Formula; Case; Theory; Remark; Energy cost of forcing the molecule through the layer, with respect to the gas [eV]
Nb(CH₃)₃Cl₂ on Si-terminated NbSi₂(101̄2) with 3.3 preadsorbed N(CH₃)₂ per nm²; lateral cell area: 1.53 nm²; r2SCAN+rVV10//rev-vdW-DF2; "the search may have missed a lower arrangement of the layer; a rough estimate, and no saddle; the path's top lies elsewhere"; 0.85
Ni(CH2CHCH2)2 adsorbed on Ni/Si-terminated NiSi(111) precovered with 5.2 I per nm²; 1.16 nm² cell; rev-vdW-DF2; a rough estimate, and no saddle; 0.29